DFT results

Ti2Ge3Si (112) in Pmma, orthorhombic; PBEsol; WF 4.4 eV
Mn3Cr2Si3O12 garnet; r2SCAN+U; maximum local magnetic moment 4.39 Bohr magnetons; saturation magnetisation μ_0M_s 1.20 T; lowest energy among non-FM spin configurations, referenced to FM 1 meV per magnetic atom